Within HSE06, a Ga vacancy near the interface of Al2O3 on GaN(0001) (6.1 Å into the GaN from interface 1, the Ga face, (0001), of GaN against Al2O3, at a site bonded to 4 N, Fermi level at the VBM of GaN, against α-Ga) (remark: one site in one model; a hybrid's energy for a metal is a doubtful reference; not checked against measurements) is found to have an E^f (q = 0) of 7.91 eV, an E^f (q = -1) of 9.31 eV and an E^f (q = -2) of 11.13 eV.
Within PBEsol, the Ir vacancy on fcc Ir(100) (in a larger cell of 175 sites, ideal cut) (remark: not checked against measurements) is found to have a formation energy, with the bulk as the reference state of 0.86 eV.
CH3N(C)CHCH2N(CH2)CH2 adsorbed on Al/Co-terminated CoAl(110) was studied in RPBE//rev-vdW-DF2 (remark: the same calculation in rev-vdW-DF2 missed its lab check), where its E_form (ref. CH4(g), NH3(g), H2(g)) equals 9.27 eV.
CHCHC adsorbed on Mo/N-terminated β-Mo2N(001) was studied in r2SCAN+rVV10//rev-vdW-DF2 (remark: the same calculation in rev-vdW-DF2 missed its lab check), where its E_f (vs. CH4(g), H2(g)) equals 3.78 eV.